formula; symmetry; system; functional; result
Ru₉Ni; No. 187; -; BEEF-vdW; density of states within about 0.2 eV of the Fermi energy 0.982 states/eV per atom
Fe₇Ir; No. 123; -; DFT-HSE06; "density of states within about 0.2 eV of the Fermi energy 0.347 states/eV per atom; near-E_F spin polarization -33.41 %; highest spin moment of any atom 3.239 Bohr magnetons"
Rh7Pt; Fmm2; -; LAK; density of states within about 0.2 eV of the Fermi energy 1.680 states/eV per atom
α-TiPt; -; -; LAK; "density of states within about 0.2 eV of the Fermi energy 0.821 states/eV per atom; average electron speed at the Fermi level 3.690 10⁵ m/s"
GdCr₂Ge₂; No. 139; on the lattice of NpCr2Ge2; r²SCAN+SOC; "density of states within about 0.2 eV of the Fermi energy 0.395 states/eV per atom; highest spin moment of any atom 6.809 Bohr magnetons; maximum absolute local orbital moment 0.019 Bohr magnetons"
AuSbTe; C2/m; -; DFT-HSE06; density of states within about 0.2 eV of the Fermi energy 0.200 states/eV per atom
Ta₂MnFeIr₂Al₂; No. 115; -; DFT-r2SCAN; "density of states within about 0.2 eV of the Fermi energy 0.151 states/eV per atom; near-E_F spin polarization 92.34 %; Hill shear modulus 119.3 GPa; Young's modulus (Voigt–Reuss–Hill average) 307.7 GPa; single-crystal elastic constant C11 412.7 GPa; single-crystal elastic constant C12 138.7 GPa"
CmSi₂; No. 141; -; DFT-r2SCAN; "density of states within about 0.2 eV of the Fermi energy 0.506 states/eV per atom; near-E_F spin polarization -17.79 %; highest spin moment of any atom 6.699 Bohr magnetons"
hcp Ta; P63/mmc; -; DFT (LDA); density of states within about 0.2 eV of the Fermi energy 1.251 states/eV per atom
SrAg₃; No. 59; -; DFT (LDA); "density of states within about 0.2 eV of the Fermi energy 0.348 states/eV per atom; energy difference ΔE with respect to the R3̄m phase -10.80 meV per atom"
V₃Te₂Se₄; No. 8; +2% uniaxial strain along [010], other dimensions held; optB88-vdW; density of states within about 0.2 eV of the Fermi energy 0.575 states/eV per atom
LaCoGe3; I4mm; -; DFT-PBEsol; density of states within about 0.2 eV of the Fermi energy 0.374 states/eV per atom